Within harmonic transition-state theory on optB88-vdW//rev-vdW-DF2, the reaction Ti(NH2)Br* → Ti(HBr)(NH)* on N/Ti-terminated TiN(100) (remark: the same calculation in rev-vdW-DF2 missed its lab check on barriers) is found to have a 200 °C forward rate constant, log10(k/s⁻¹) of -18.0, a 300 °C forward rate constant, log10(k/s⁻¹) of -12.2, a 400 °C forward rate constant, log10(k/s⁻¹) of -8.2 and a log₁₀ of the backward rate constant kb (s⁻¹) at 300 °C of 11.2.

the reaction Al(C2H5)3Cl* + Ta(CH3)3Cl* → Ta(C2H5)(CH3)3Cl* + Al(C2H5)2Cl* on the Al-terminated Al3Ta(110) surface was studied in harmonic transition-state theory on r2SCAN+rVV10//rev-vdW-DF2 (remark: the same calculation in rev-vdW-DF2 missed its lab check on barriers; the barrier may be too low, as DFT didn't follow the whole path; a much lower path may exist; an earlier saddle may be higher), where its log10 of the forward reaction rate per site in s⁻¹ at unit coverages and 200 °C equals -9.2, its log10 of the forward reaction rate per site in s⁻¹ at unit coverages and 300 °C equals -5.5, its log10 of the forward reaction rate per site in s⁻¹ at unit coverages and 400 °C equals -2.9 and its log₁₀(k_−1/s⁻¹), reverse step, per site with θ = 1 for each reacting adsorbate, T = 300 °C equals -1.4.

Within harmonic transition-state theory on rev-vdW-DF2, the reaction Ru(EtCp)2* + O* → Ru(cyclo[C(CHCH3)CHCHCHCH])(EtCp)* + OH* on Ru(10-11) (remark: this method missed its lab check on barriers; a lower path, on which other bonds change too, may exist; the barrier may be too low, as DFT didn't follow the whole path) is found to have a log10 of the forward reaction rate per site in s⁻¹ at unit coverages and 200 °C of -2.5, a log10 of the forward reaction rate per site in s⁻¹ at unit coverages and 300 °C of 0.3, a log10 of the forward reaction rate per site in s⁻¹ at unit coverages and 400 °C of 2.2 and a log₁₀(k_−1/s⁻¹), reverse step, per site with θ = 1 for each reacting adsorbate, T = 300 °C of -20.1.

Within harmonic transition-state theory on optB88-vdW//rev-vdW-DF2, the reaction Ti(C2H5)CpCl2* → Ti(C2H4)CpCl2* + H* on Al-terminated γ-TiAl(110) (remark: the same calculation in rev-vdW-DF2 missed its lab check on barriers; the barrier may be too low, as DFT didn't follow the whole path; the barrier may be far too high, as the path may not begin at the reactant's lowest pose) is found to have a 200 °C forward rate constant, log10(k/s⁻¹) of 2.6, a 300 °C forward rate constant, log10(k/s⁻¹) of 4.3, a 400 °C forward rate constant, log10(k/s⁻¹) of 5.5 and a log₁₀(k_−1/s⁻¹), reverse step, per site with θ = 1 for each reacting adsorbate, T = 300 °C of 5.5.

the surface reaction CH3CH(ads) + O(ads) → CH3C(ads) + OH(ads) on Ni(111) was studied in harmonic transition-state theory on rev-vdW-DF2 (remark: this method missed its lab check on barriers), where its log10 of the forward reaction rate per site in s⁻¹ at unit coverages and 200 °C equals 2.7, its log10 of the forward reaction rate per site in s⁻¹ at unit coverages and 300 °C equals 4.6, its log10 of the forward reaction rate per site in s⁻¹ at unit coverages and 400 °C equals 5.9 and its log₁₀(k_−1/s⁻¹), reverse step, per site with θ = 1 for each reacting adsorbate, T = 300 °C equals 0.7.

Within harmonic transition-state theory on RPBE//rev-vdW-DF2, the reaction cyclo[CH(SiH2)CHCHCHCH]* → cyclo[CH(SiH)CHCHCHCH]* + H* on Si-terminated IrSi(011) (axes b < a < c) is found to have a 200 °C forward rate constant, log10(k/s⁻¹) of 12.4, a 300 °C forward rate constant, log10(k/s⁻¹) of 12.6, a 400 °C forward rate constant, log10(k/s⁻¹) of 12.8 and a log₁₀(k_−1/s⁻¹), reverse step, per site with θ = 1 for each reacting adsorbate, T = 300 °C of 11.8.

Within harmonic transition-state theory on r2SCAN+rVV10//rev-vdW-DF2, the reaction Mo(OH)F4* → MoOF4* + H* on Mo(110) (remark: the same calculation in rev-vdW-DF2 missed its lab check on barriers) is found to have a 200 °C forward rate constant, log10(k/s⁻¹) of 4.2, a 300 °C forward rate constant, log10(k/s⁻¹) of 5.9, a 400 °C forward rate constant, log10(k/s⁻¹) of 7.1 and a log₁₀(k_−1/s⁻¹), reverse step, per site with θ = 1 for each reacting adsorbate, T = 300 °C of -1.8.

CCHCHCCCO(a) → CCHCHCC(a) + CO(a) on the iridium (211) surface was studied in harmonic transition-state theory on optB88-vdW//rev-vdW-DF2 (remark: the same calculation in rev-vdW-DF2 missed its lab check on barriers), where its 200 °C forward rate constant, log10(k/s⁻¹) equals 12.6, its 300 °C forward rate constant, log10(k/s⁻¹) equals 12.8, its 400 °C forward rate constant, log10(k/s⁻¹) equals 13.0 and its log₁₀(k_−1/s⁻¹), reverse step, per site with θ = 1 for each reacting adsorbate, T = 300 °C equals -0.8.

the reaction WOF* → WF* + O* on W(110) was studied in harmonic transition-state theory on r2SCAN+rVV10//rev-vdW-DF2 (remark: the same calculation in rev-vdW-DF2 missed its lab check on barriers), where its 200 °C forward rate constant, log10(k/s⁻¹) equals 5.1, its 300 °C forward rate constant, log10(k/s⁻¹) equals 6.5, its 400 °C forward rate constant, log10(k/s⁻¹) equals 7.5 and its log₁₀(k_−1/s⁻¹), reverse step, per site with θ = 1 for each reacting adsorbate, T = 300 °C equals 4.0.

Within harmonic transition-state theory on rev-vdW-DF2, decomposition of adsorbed CCC to adsorbed C2 and adsorbed atomic carbon on Al/Ir-terminated IrAl(110) (remark: this method missed its lab check on barriers) is found to have a 200 °C forward rate constant, log10(k/s⁻¹) of -0.5, a 300 °C forward rate constant, log10(k/s⁻¹) of 1.8, a 400 °C forward rate constant, log10(k/s⁻¹) of 3.5 and a log₁₀(k_−1/s⁻¹), reverse step, per site with θ = 1 for each reacting adsorbate, T = 300 °C of 0.5.

Within harmonic transition-state theory on optB88-vdW//rev-vdW-DF2, the reaction W((CH3)3CN)(N(CH3)2)2* → W(N(CH3)2)2* + (CH3)3CN* on Si-terminated tetragonal WSi2(112) (remark: the same calculation in rev-vdW-DF2 missed its lab check on barriers) is found to have a 200 °C forward rate constant, log10(k/s⁻¹) of 0.8, a 300 °C forward rate constant, log10(k/s⁻¹) of 2.9, a 400 °C forward rate constant, log10(k/s⁻¹) of 4.4 and a log₁₀(k_−1/s⁻¹), reverse step, per site with θ = 1 for each reacting adsorbate, T = 300 °C of 0.5.

SiBrI2(ads) → SiBrI(ads) + I(ads) on hexagonal MoSi2(10-11) (Si termination) was studied in harmonic transition-state theory on rev-vdW-DF2 (remark: this method missed its lab check on barriers; the surface itself rearranges), where its 200 °C forward rate constant, log10(k/s⁻¹) equals 11.9, its 300 °C forward rate constant, log10(k/s⁻¹) equals 12.0, its 400 °C forward rate constant, log10(k/s⁻¹) equals 12.1 and its log₁₀(k_−1/s⁻¹), reverse step, per site with θ = 1 for each reacting adsorbate, T = 300 °C equals 3.8.

the reaction H2* → 2 H* on Rh(111) precovered with 6.0 I per nm² (1.01 nm² cell) was studied in harmonic transition-state theory on optB88-vdW//rev-vdW-DF2 (remark: the same calculation in rev-vdW-DF2 missed its lab check on clean surfaces' barriers), where its 200 °C forward rate constant, log10(k/s⁻¹) equals 12.6, its 300 °C forward rate constant, log10(k/s⁻¹) equals 12.6, its 400 °C forward rate constant, log10(k/s⁻¹) equals 12.6, its log₁₀(k_−1/s⁻¹), reverse step, per site with θ = 1 for each reacting adsorbate, T = 300 °C equals 11.1 and its log10 of the reactive sticking coefficient at 300 °C, neglecting site blocking by the layer equals -0.2.

Within harmonic transition-state theory on RPBE//rev-vdW-DF2, *Mo(NH)Cl2 + *H → *Mo(NH)Cl + *HCl over Mo/N-terminated β-phase Mo2N(001) (remark: the saddle is only one stage's, and another may be higher; DFT didn't follow the whole path) is found to have a log10 of the forward reaction rate per site in s⁻¹ at unit coverages and 200 °C of -13.3, a log10 of the forward reaction rate per site in s⁻¹ at unit coverages and 300 °C of -8.7, a log10 of the forward reaction rate per site in s⁻¹ at unit coverages and 400 °C of -5.5 and a log₁₀(k_−1/s⁻¹), reverse step, per site with θ = 1 for each reacting adsorbate, T = 300 °C of 3.3.

CH3C(CH2)OH* → CH3C(CH)OH* + H* on Al/Co-terminated CoAl(110) was studied in harmonic transition-state theory on optB88-vdW//rev-vdW-DF2 (remark: the same calculation in rev-vdW-DF2 missed its lab check on barriers), where its 200 °C forward rate constant, log10(k/s⁻¹) equals 11.4, its 300 °C forward rate constant, log10(k/s⁻¹) equals 11.7, its 400 °C forward rate constant, log10(k/s⁻¹) equals 12.0, its log₁₀(k_−1/s⁻¹), reverse step, per site with θ = 1 for each reacting adsorbate, T = 300 °C equals 7.7 and its reactive sticking coefficient at 300 °C (log10) equals 0.0.

Cl atom transfer from adsorbed AlH2Cl to the Al-terminated Al3Ti(110) surface, leaving AlH2* was studied in harmonic transition-state theory on rev-vdW-DF2 (remark: this method missed its lab check on barriers), where its 200 °C forward rate constant, log10(k/s⁻¹) equals 9.7, its 300 °C forward rate constant, log10(k/s⁻¹) equals 10.2, its 400 °C forward rate constant, log10(k/s⁻¹) equals 10.6, its log₁₀(k_−1/s⁻¹), reverse step, per site with θ = 1 for each reacting adsorbate, T = 300 °C equals 12.3 and its reactive sticking coefficient at 300 °C (log10) equals 0.0.

Within harmonic transition-state theory on rev-vdW-DF2, the reaction H2* → 2 H* on Ru/Si-terminated CsCl-type RuSi(110) (remark: this method missed its lab check on barriers) is found to have a 200 °C forward rate constant, log10(k/s⁻¹) of 12.7, a 300 °C forward rate constant, log10(k/s⁻¹) of 12.8, a 400 °C forward rate constant, log10(k/s⁻¹) of 12.8, a log₁₀(k_−1/s⁻¹), reverse step, per site with θ = 1 for each reacting adsorbate, T = 300 °C of 11.2 and a reactive sticking coefficient at 300 °C (log10) of -0.1.

Within harmonic transition-state theory on rev-vdW-DF2, the reaction CH3CCHCCH3* → CH3CCHCCH2* + H* on Al/Rh-terminated RhAl(110) (remark: this method missed its lab check on barriers) is found to have a 200 °C forward rate constant, log10(k/s⁻¹) of 9.1, a 300 °C forward rate constant, log10(k/s⁻¹) of 9.5, a 400 °C forward rate constant, log10(k/s⁻¹) of 9.7 and a log₁₀(k_−1/s⁻¹), reverse step, per site with θ = 1 for each reacting adsorbate, T = 300 °C of 7.7.

the dissociation step cyclo[C(CH3)(SiCl3)CHCHCHCH]_ads → CpMe_ads + SiCl3_ads on the PtSi(011) slab terminated by Si (bulk cell axes b < a < c) was studied in harmonic transition-state theory on r2SCAN+rVV10//rev-vdW-DF2 (remark: the same calculation in rev-vdW-DF2 missed its lab check on barriers; further bonds break past the saddle), where its 200 °C forward rate constant, log10(k/s⁻¹) equals -9.8, its 300 °C forward rate constant, log10(k/s⁻¹) equals -5.6, its 400 °C forward rate constant, log10(k/s⁻¹) equals -2.6, its log₁₀(k_−1/s⁻¹), reverse step, per site with θ = 1 for each reacting adsorbate, T = 300 °C equals -12.8 and its reactive sticking coefficient at 300 °C (log10) equals -6.0.

the reaction C2H4* → 2 CH2* on Si/Ti-terminated C54-TiSi2(131) (axes a < b < c) was studied in harmonic transition-state theory on r2SCAN+rVV10//rev-vdW-DF2 (remark: the same calculation in rev-vdW-DF2 missed its lab check on barriers), where its 200 °C forward rate constant, log10(k/s⁻¹) equals -1.2, its 300 °C forward rate constant, log10(k/s⁻¹) equals 1.4, its 400 °C forward rate constant, log10(k/s⁻¹) equals 3.2, its log₁₀(k_−1/s⁻¹), reverse step, per site with θ = 1 for each reacting adsorbate, T = 300 °C equals -3.2 and its reactive sticking coefficient at 300 °C (log10) equals -3.1.

Within harmonic transition-state theory on RPBE//rev-vdW-DF2, F atom transfer from adsorbed SiHF2 to the Si-terminated CoSi2(111) surface, leaving SiHF* is found to have a 200 °C forward rate constant, log10(k/s⁻¹) of 7.2, a 300 °C forward rate constant, log10(k/s⁻¹) of 8.1, a 400 °C forward rate constant, log10(k/s⁻¹) of 8.8 and a log₁₀(k_−1/s⁻¹), reverse step, per site with θ = 1 for each reacting adsorbate, T = 300 °C of 10.0.

the reaction TaNCl4* → TaCl4* + N* on N-terminated ε-TaN(10-11) was studied in harmonic transition-state theory on optB88-vdW//rev-vdW-DF2 (remark: the same calculation in rev-vdW-DF2 missed its lab check on barriers; the barrier may be far too high, as the path may not begin at the reactant's lowest pose; only an estimate, as no saddle converged), where its 200 °C forward rate constant, log10(k/s⁻¹) equals 5.4, its 300 °C forward rate constant, log10(k/s⁻¹) equals 6.5, its 400 °C forward rate constant, log10(k/s⁻¹) equals 7.3 and its log₁₀(k_−1/s⁻¹), reverse step, per site with θ = 1 for each reacting adsorbate, T = 300 °C equals -0.7.

Within harmonic transition-state theory on RPBE//rev-vdW-DF2, AlH3_ads → AlH2_ads + H_ads on aluminum-terminated theta-phase CuAl2(001) (remark: the saddle is mainly another motion than the bond's breaking) is found to have a 200 °C forward rate constant, log10(k/s⁻¹) of 9.1, a 300 °C forward rate constant, log10(k/s⁻¹) of 9.8, a 400 °C forward rate constant, log10(k/s⁻¹) of 10.4, a log₁₀(k_−1/s⁻¹), reverse step, per site with θ = 1 for each reacting adsorbate, T = 300 °C of 10.4 and a reactive sticking coefficient at 300 °C (log10) of 0.0.

decomposition of surface-bound Ni(NO) to Ni* and NO* on Si-terminated NiSi2 (111) was studied in harmonic transition-state theory on r2SCAN+rVV10//rev-vdW-DF2 (remark: the same calculation in rev-vdW-DF2 missed its lab check on barriers), where its 200 °C forward rate constant, log10(k/s⁻¹) equals 4.7, its 300 °C forward rate constant, log10(k/s⁻¹) equals 5.8 and its 400 °C forward rate constant, log10(k/s⁻¹) equals 6.6.